When a random atom in low-density a-InGaZnO₄ model with ρ = 4.75 g·cm⁻³ (without defects) is calculated with HSE06 ΔSCF on r2SCAN geometries (remark: not checked against measurements; a learned potential made the glass), the ΔBE(O 1s) vs. the defect-free film's O mean, avg. of the 7 sites bonded to 2 Ga + 1 Zn is 0.36 eV, the ΔBE(O 1s) vs. the defect-free film's O mean, avg. of the 9 sites bonded to 2 In + 1 Ga is -0.19 eV, the avg. ΔBE(O 1s) (3 sites bonded to 2 In + 1 Ga + 1 Zn, vs. mean O BE of the defect-free film) is 0.13 eV, the ΔBE(O 1s) vs. the defect-free film's O mean, avg. of the 4 sites bonded to 2 In + 1 Zn is -0.59 eV, the ΔBE(O 1s) vs. the defect-free film's O mean, avg. of the 6 sites bonded to 1 In + 2 Ga is 0.42 eV and the avg. ΔBE(O 1s) (14 sites bonded to 1 In + 1 Ga + 1 Zn, vs. mean O BE of the defect-free film) is -0.13 eV.